Computed values

crystal  symmetry  case  method  remark  result  measured
ordered Hf$_{0.5}$Zr$_{1.5}$Cu  P4mm, No. 99  -  r2SCAN  -  lowest ω$_{opt}$(Γ) (< 0 if imaginary) 68.15 1/cm  -
Y2In2AlN5  R-3m  -  HSE06  -  calculated bandgap 2.5 eV  -
FrBiBr6  R-3  -  r2SCANh+SOC  -  calculated bandgap 1.0 eV  -
CdLaMg$_{2}$P$_{3}$  P6$_{3}$/mmc, No. 194  -  r2SCAN+SOC  -  ΔH$_{f}$ -1.0 eV/atom  -
NSc  P$\bar{6}$m2, No. 187  -  PBEsol  doubtful: the cell is unstable against strain in DFT  c$_{11}$ 382.6 GPa; c$_{12}$ 137.5 GPa; c$_{13}$ 13.30 GPa; c$_{33}$ 620.4 GPa; c$_{44}$ -22.16 GPa  -
CaSeO4  Pmn21  -  r2SCAN+rVV10  -  calculated bandgap 4.5 eV  -
AlO$_{7}$ScSi$_{2}$  C2, No. 5  -  r2SCAN  -  calculated E$_{g}$ (direct) 5.255 eV  -
BrH$_{2}$La  R$\bar{3}$m, No. 166  at 6 GPa  HSE06+BSE  doubtful  binding energy of the lowest Q = 0 exciton 0.462 eV; photon energy of the first optically allowed exciton resonance 3.316 eV; n$_{BSE}$(589 nm) 2.437  -
Ag$_{3}$CaSi$_{2}$  Cmmm, No. 65  -  r2SCAN  -  mean density of states in a window of roughly ±0.2 eV centred on E$_{F}$ 0.294 states/eV per atom; direction-averaged Drude plasma frequency 5.907 eV; ρ × λ (directional average) 13.52 10⁻¹⁶ Ω m²  -
O$_{8}$Pb$_{6}$Si  F$\bar{4}$3m, No. 216  -  r2SCAN  -  hole effective mass (harmonic mean over directions) 2.171 m0; maximum zone-centre phonon frequency ω$_{max}$ of the modelled cell 828.4 1/cm  -
Be$_{2}$F$_{5}$Rb  C2, No. 5  +6.75% shear strain between [001] and [010]  PBEsol  -  lowest ω$_{opt}$(Γ) (< 0 if imaginary) 39.25 1/cm; mean high-frequency relative permittivity 1.883; directionally averaged long-wavelength refractive index 1.372  unstrained Be2F5Rb (phase not stated): refractive index 1.332 (mean index)
MgCdHgS3  Cm  -  PBEsol  -  ΔH$_{f}$ -0.7 eV/atom  -
Mg2Cd2SSe3  P3m1  +1% biaxial strain in the (11-20) plane  r2SCAN  -  lattice strain Δd/d$_{0}$ of the (11$\bar{2}$0) planes -1.037 %  -
ZrW2AlC2  P63/mmc  on the lattice of ZrTa2AlC2  BEEF-vdW  -  mean density of states in a window of roughly ±0.4 eV centred on E$_{F}$ 0.521 states/eV per atom  -
ordered Sn$_{0.25}$Ge$_{0.75}$S$_{0.75}$Te$_{0.25}$  Pm, No. 6  -  LDA  -  CBM effective mass 0.74 m0  -
BaF$_{5}$Sc  P4/mmm, No. 123  -  HSE06  -  calculated bandgap 7.5 eV  -